Calculated properties

SevenNet-0 (machine-learned potential) run on Nb4ZnAlC2 [P-6m2, #187] finished: energy of formation = -0.49 eV/atom
r²SCAN run on Al2BiAsTe4 [P2/m] finished: energy of formation = -0.05 eV/atom
GGA-PBEsol run on HfPtPdCu [I-4m2] finished: energy of formation = -0.77 eV/atom
HSE run on Y3PtAl3Si2 [P-62m] finished: energy of formation = -1.00 eV/atom
r²SCAN run on Ca2Cu3 [Immm, #71] finished: energy of formation = -0.10 eV/atom
GGA-PBEsol run on Rb2PdF2Br2 [Pmm2] finished: energy of formation = -1.71 eV/atom
optB88-vdW run on Ni2ScGe2 [I4/mmm, #139] finished: energy of formation = -0.54 eV/atom
HSE run on Ba2TlSbO6 [I4/m, #87] finished: energy of formation = -1.91 eV/atom
WC run on MgCd4SSe4 [Imm2, #44] (remark: doubtful: it includes the strain energy of another functional's geometry) finished: energy of formation = -0.71 eV/atom
PET-MAD-S 1.6 (machine-learned potential) run on Mg2Sc2Rh3 [R-3m, #166] finished: energy of formation = -0.70 eV/atom
GGA-PBEsol run on ZrNiSi [P-62m] finished: energy of formation = -0.91 eV/atom
DFT-LDA run on Cd2Zn3S2Se3 [R3m, #160] finished: energy of formation = -0.61 eV/atom
HSE run on NaLi2Zr3Rh3Sn3 [Imm2, #44] finished: energy of formation = -0.81 eV/atom
GGA-PBEsol run on TaTiSn2C4 [P3m1, #156] finished: energy of formation = 0.43 eV/atom
WC run on Pt3Ag [P-6m2, #187] finished: energy of formation = 0.02 eV/atom
DFT-LDA run on Cu2HgIn2Se3S2 [Cm, #8] finished: energy of formation = -0.44 eV/atom
r²SCAN run on NaCd2InSe2S2 [Fmm2, #42] finished: energy of formation = -0.91 eV/atom
r²SCAN run on Ga6Sb3SeS2 [C2/m, #12] finished: energy of formation = -0.13 eV/atom
r²SCAN run on CaCu2SiO4 [I-42m, #121] finished: energy of formation = -2.04 eV/atom
HSE run on CaMg2Ag3 [P4/mmm, #123] finished: energy of formation = -0.21 eV/atom
HSE run on ZrVPb [I4/mmm] finished: energy of formation = -0.09 eV/atom
WC run on LaIn2NC2 [P-3m1, #164] finished: energy of formation = 0.61 eV/atom
PET-OMat-S (machine-learned potential) run on Sn4GePb3 [Pmm2, #25] finished: energy of formation = 0.15 eV/atom
GGA-PBEsol run on Cu2InAlS4 [I-4, #82] finished: energy of formation = -0.68 eV/atom
MACE-MPA-0+D3(BJ) (machine-learned potential) run on Ag3Co3Se5S [Cm, #8] finished: energy of formation = -0.24 eV/atom
DFT-LDA run on YScZnIn [F-43m] (remark: doubtful: it includes the strain energy of another functional's geometry) finished: energy of formation = -0.43 eV/atom
r²SCAN run on PdInSn [P42/mmc, #131] finished: energy of formation = -0.44 eV/atom
DFT-LDA run on PtSSe [P-3m1, #164] (remark: doubtful: it relaxed to a cell whose proportions differ from the given one's by over 8%) finished: energy of formation = -0.47 eV/atom
GGA-PBEsol run on Ti6AgIn [Pm-3, #200] finished: energy of formation = -0.11 eV/atom
SevenNet-l3i5 (machine-learned potential) run on NaScGeO4 [I-4, #82] finished: energy of formation = -2.30 eV/atom
SevenNet-0 (machine-learned potential) run on Rb3OI [Pm-3m, #221] finished: energy of formation = -1.24 eV/atom
vdW-DF2 run on Ba2ZnSi [Amm2, #38] finished: energy of formation = -0.35 eV/atom